Crystal, Case, Functional, Remark, Result
amorphous 1:3:2 indium-gallium-zinc oxide, "Ga atom (neighbours O at 1.80, 1.84 and 1.84 Å; nearest metal Ga at 3.01 Å; 1.86 Å from the defect) with the most spin in its sphere at an O vacancy (charge +1; the missing O was bonded to 1 In and 2 Ga; nearest metals Ga at 1.8 Å, Ga at 1.9 Å, In at 2.7 Å, Zn at 3.4 Å and In at 3.5 Å)", LAK on r2SCAN geometries, a learned potential made the glass; this form is never the stable one in HSE06, atomic s spin population ρ_s in the PAW sphere 0.043 electrons; p-projected spin density integrated over the atomic PAW sphere 0.070 electrons; d spin density integrated over the atom's PAW sphere 0.012 electrons
HCl adsorbed on amorphous HfO2 with 6.7 OH per nm², "coverage 0.84 per nm², reacted: split into Cl (on Hf) and H (on O), 1 Cl-H bond opened", HSE06-D3//r2SCAN+rVV10, "not checked against measurements; one small patch, and a learned potential made the glass; other products may be lower", reactive adsorption energy from the gas (negative if exothermic) -1.58 eV
low-density a-InGaZnO₄ (ρ = 5.53 g/cm³), "In atom (bonded to 6 O; to 5 O without the defect; 2.56 Å from the defect) at interstitial H (charge -1; as a hydroxyl; nearest metals Ga at 2.4 Å, In at 2.6 Å, In at 2.7 Å, Ga at 2.7 Å and Ga at 2.9 Å)", r²SCAN, "not checked against measurements; a learned potential made the glass; metals trap two of the electrons, and in HSE06 such forms are almost never as stable as charge +1; without the cell's charged background, about 0.2 eV higher per unit of positive charge; with the core hole its sign may differ", "In 1s XPS binding energy shift (initial-state approximation) referenced to the mean of all In sites in the defect-free film -0.20 eV; initial-state contribution to the In 1s binding energy shift, referenced to the same atom with no defect present -0.26 eV"
amorphous In-Zn oxide (In:Zn = 5:1), "102 O atoms, defect-free, quenched sample 2", r²SCAN, not checked against measurements; a learned potential made the glass, "mean initial-state O 1s core-level shift (CLS) of the 4 sites with 2 In and 1 Zn nearest neighbours, relative to the mean binding energy of all O sites -0.45 eV; mean initial-state O 1s core-level shift (CLS) of the 4 sites with 2 In and 2 Zn nearest neighbours, relative to the mean binding energy of all O sites 0.28 eV; average initial-state chemical shift in O 1s binding energy for the 23 sites that are 3-fold coordinated by indium, referenced to the mean over all oxygen sites -0.20 eV; mean initial-state O 1s core-level shift (CLS) of the 30 sites with 3 In and 1 Zn nearest neighbours, relative to the mean binding energy of all O sites 0.05 eV; average initial-state chemical shift in O 1s binding energy for the 36 sites that are 4-fold coordinated by indium, referenced to the mean over all oxygen sites 0.16 eV; mean initial-state O 1s core-level shift (CLS) of the 3 sites with 1 In and 2 Zn nearest neighbours, relative to the mean binding energy of all O sites -0.47 eV"
clean W(110) surface, "surface W atom (bonded to 10 W, and to F of the adsorbate; 0.1 Å above the adsorbate-free surface's top heavy atom; one of 4 alike) beside reacted F2 (split into 2 × F (on W)), surface concentration Γ = 0.88 nm⁻²", RPBE ΔSCF on r2SCAN+rVV10 geometries, "its lab check passed, but had no case like this; other products may be lower", tungsten 4f7/2 electron binding energy below the Fermi level after calibration against a single experimental peak 31.43 eV; tungsten 4f7/2 core-electron binding energy shift (ΔCEBE) from the same level in the substrate 0.04 eV
gaseous SiFCl2, name: dichlorofluorosilyl radical, CCSD(T)//ωB97X-D3(BJ), not checked against measurements, vertical ionization potential 9.51 eV; EA (vertical) 1.81 eV; anion VDE 3.70 eV
V_Zn–H complex near the a-Al₂O₃/a-InGaZn₄O₇ interface, "d_int = 2.4 Å (in a-InGaZn₄O₇, from interface #1)", HISS, one site in one model; a metastable level in HSE06; the same calculation in HSE06 missed its lab check, (+1/0) charge transition level above the VBM of amorphous InGaZn₄O₇ 1.56 eV; (0/-1) charge transition level above the VBM of amorphous InGaZn₄O₇ 1.43 eV
the gas-phase dissociative ionization e⁻ + TaCl4(StBu) → TaCl3(StBu) + Cl⁺ + 2 e⁻, -, ωB97M-V//ωB97X-D3(BJ), not checked against measurements, thermodynamic threshold energy at 0 K 16.36 eV
gas-phase reaction Zr(N(CH3)2)4 + cyclo[OSiH2OSiH2] → Zr(OSiH2OSiH2N(CH3)2)(N(CH3)2)3, second reactant: a molecular model of a siloxane ring of two Si; surface modeled: silica, ωB97X-D3(BJ), -, "entropy of the singlet transition state for step 2 of 2 relative to the separated reactants at 298 K and 1 bar -205.8 J/(mol K); ΔZPVE (TS minus isolated reactants, singlet PES, step 2 of 2) 12.1 kJ mol⁻¹"
"SnO₂(110) (rutile, initially clean) following 1:2 O-to-Cl exchange of 7.0 O/nm²", surface area of 1.29 nm² per cell, r2SCAN+rVV10, "a rebuilt layer, which a real surface needn't reach; from a provisional projection; sensitive to the slab's thickness", "mean Cl-Sn ICOHP for added Cl bonded to 1 Sn -5.64 eV; avg. Cl-Sn bond order from ICOBI, added Cl on 1 Sn 0.78"
"Si(111), with one H on each top Si atom", "etch step (*Si)GeHCl2 + HF(g) + H2O(g) → *SiH + GeHCl2F(g) + H2O(g) (HF breaking the last Ge-Si back bond, with H2O as the proton's relay), 1.15 nm² cell", rev-vdW-DF2//r2SCAN+rVV10, r2SCAN+rVV10 missed its lab check on barriers, barrier height ΔE‡ above the adsorbed pre-reaction complex 2.05 eV; transition state energy E_TS referenced to the free reactants 1.23 eV; transition-state energy relative to the adsorbed products 1.56 eV
the gas-phase dissociation C2HCl3⁺ → CHClCCl⁺ + Cl, parent molecule: trichloroethylene, ωB97M-V//ωB97X-D3(BJ), not checked against measurements, energy change on dissociation at 0 K 3.19 eV